{"compound": "gas-phase reaction [InH]2 → 2 InH", "method": "a collision-limit estimate on ωB97M-V//PBE0-D3(BJ)", "remark": "not checked against measurements", "upper limit of log10 k∞ (k∞ in s⁻¹) at 200 °C": 3.9, "upper limit of log10 k∞ (k∞ in s⁻¹) at 300 °C": 6.0, "upper limit of log10 k∞ (k∞ in s⁻¹) at 400 °C": 7.4}
{"compound": "gas-phase reaction Be(NMe2)2 → Be(NMe2) + NMe2", "method": "a collision-limit estimate on r2SCAN-D4//PBE0-D3(BJ)", "remark": "not checked against measurements", "upper limit of log10 k∞ (k∞ in s⁻¹) at 200 °C": -23.3, "upper limit of log10 k∞ (k∞ in s⁻¹) at 300 °C": -15.8, "upper limit of log10 k∞ (k∞ in s⁻¹) at 400 °C": -10.5}
{"compound": "the gas-phase reaction Ru(hfac)2(CO)2 → Ru(hfac)(CO)2 + hfac", "system": "hfac: hexafluoroacetylacetonato", "method": "a collision-limit estimate on r2SCAN-D4//PBE0-D3(BJ)", "remark": "not checked against measurements", "upper limit of log10 k∞ (k∞ in s⁻¹) at 200 °C": -15.7, "upper limit of log10 k∞ (k∞ in s⁻¹) at 300 °C": -9.0, "upper limit of log10 k∞ (k∞ in s⁻¹) at 400 °C": -4.4}
{"compound": "the gas-phase reaction YCl3(OMe2) → YCl3 + Me2O", "method": "a collision-limit estimate on ωB97M-V//PBE0-D3(BJ)", "remark": "not checked against measurements", "upper limit of log10 k∞ (k∞ in s⁻¹) at 200 °C": 2.1, "upper limit of log10 k∞ (k∞ in s⁻¹) at 300 °C": 4.8, "upper limit of log10 k∞ (k∞ in s⁻¹) at 400 °C": 6.7}
{"compound": "gas-phase reaction PdCl2(tmeda) → PdCl(tmeda) + Cl", "system": "tmeda: tetramethylethylenediamine", "method": "a collision-limit estimate on CCSD(T)//PBE0-D3(BJ)", "remark": "not checked against measurements", "upper limit of log10 k∞ (k∞ in s⁻¹) at 200 °C": -18.4, "upper limit of log10 k∞ (k∞ in s⁻¹) at 300 °C": -12.1, "upper limit of log10 k∞ (k∞ in s⁻¹) at 400 °C": -7.6}
{"compound": "gas-phase reaction MoCl3(OH)2 → MoCl2(OH)2 + Cl", "method": "a collision-limit estimate on r2SCAN-D4//PBE0-D3(BJ)", "remark": "not checked against measurements", "upper limit of log10 k∞ (k∞ in s⁻¹) at 200 °C": -12.5, "upper limit of log10 k∞ (k∞ in s⁻¹) at 300 °C": -7.4, "upper limit of log10 k∞ (k∞ in s⁻¹) at 400 °C": -3.7}
{"compound": "gas-phase reaction Si(iBu)F3 → SiF3 + iBu", "method": "a collision-limit estimate on ωB97M-V//PBE0-D3(BJ)", "remark": "not checked against measurements", "upper limit of log10 k∞ (k∞ in s⁻¹) at 200 °C": -26.5, "upper limit of log10 k∞ (k∞ in s⁻¹) at 300 °C": -18.4, "upper limit of log10 k∞ (k∞ in s⁻¹) at 400 °C": -12.7}
{"compound": "gas-phase reaction GeMe3(OEt) → GeMe2(OEt) + Me", "method": "a collision-limit estimate on CCSD(T)//PBE0-D3(BJ)", "remark": "not checked against measurements", "upper limit of log10 k∞ (k∞ in s⁻¹) at 200 °C": -18.5, "upper limit of log10 k∞ (k∞ in s⁻¹) at 300 °C": -12.0, "upper limit of log10 k∞ (k∞ in s⁻¹) at 400 °C": -7.4}
{"compound": "gas-phase reaction InMe2(nPr) → InMe2 + nPr", "method": "a collision-limit estimate on CCSD(T)//PBE0-D3(BJ)", "remark": "not checked against measurements", "upper limit of log10 k∞ (k∞ in s⁻¹) at 200 °C": -8.4, "upper limit of log10 k∞ (k∞ in s⁻¹) at 300 °C": -3.5, "upper limit of log10 k∞ (k∞ in s⁻¹) at 400 °C": 0.0}
{"compound": "gas-phase reaction BF2(OH) → BF2 + OH", "method": "a collision-limit estimate on ωB97M(2)//PBE0-D3(BJ)", "remark": "not checked against measurements", "upper limit of log10 k∞ (k∞ in s⁻¹) at 200 °C": -51.1, "upper limit of log10 k∞ (k∞ in s⁻¹) at 300 °C": -39.0, "upper limit of log10 k∞ (k∞ in s⁻¹) at 400 °C": -30.5}
{"compound": "the gas-phase reaction Cr(thd)3 → Cr(thd)2 + thd", "system": "thd: 2,2,6,6-tetramethyl-3,5-heptanedionato", "method": "a collision-limit estimate on r2SCAN-D4//PBE0-D3(BJ)", "remark": "not checked against measurements", "upper limit of log10 k∞ (k∞ in s⁻¹) at 200 °C": -18.8, "upper limit of log10 k∞ (k∞ in s⁻¹) at 300 °C": -11.6, "upper limit of log10 k∞ (k∞ in s⁻¹) at 400 °C": -6.5}
{"compound": "the gas-phase reaction NbCl4(SH) → NbCl4 + SH", "method": "a collision-limit estimate on ωB97M-V//PBE0-D3(BJ)", "remark": "not checked against measurements", "upper limit of log10 k∞ (k∞ in s⁻¹) at 200 °C": -3.6, "upper limit of log10 k∞ (k∞ in s⁻¹) at 300 °C": 0.1, "upper limit of log10 k∞ (k∞ in s⁻¹) at 400 °C": 2.7}